Task: estimate the PBEsol result for hafnium replacing niobium (HfNb) in monoclinic CrTi2NbN4 (No. 10) (1 in 4).
Answer: energy of substitution -1.3 eV

Task: estimate the r2SCAN+D3(BJ) result for Zr4PdAg (P4/mmm).
Answer: density of states within about 0.4 eV of the Fermi energy 0.576 states/eV per atom

Q: What does r2SCAN give for the (11-20) face of hexagonal BaAg2 (No. 191) (7.2 Å film)?
A: The avg. NN distance rNN is 2.990 Å, the height difference between the highest and lowest nuclei in the film is 4.713 Å and the min. internuclear distance is 2.753 Å.

Q: What does HSE06 give for the (100) surface of Pt2CuAl (I4/mmm) (6.0 Å film)?
A: The computed band gap is 0.0 eV.

Q: What does HSE06 give for carbon replacing nitrogen (CN) (site 2 of 3) in rhombohedral Hf3Zr4N7 (No. 146) (1 in 14) (remark: doubtful: it includes the strain energy of another functional's geometry)?
A: The energy of substitution is 1.1 eV.

Q: What does r2SCAN give for the neutral oxygen self-interstitial (O_i) in tetragonal Ba2La4Sb3O2 (No. 139) (33-atom cell)?
A: The largest displacement of a host atom is 0.392 Å.

Task: estimate the HSE06 result for the (110) face of tetragonal Rh4Cu (No. 87) (12.6 Å film).
Answer: computed band gap 0.0 eV

Task: estimate the HSE12 result for Cu substituting for Mg in AlB2-type MgB2 (P6/mmm) (12.5% Cu).
Answer: density of states within about 0.4 eV of the Fermi energy 0.159 states/eV per atom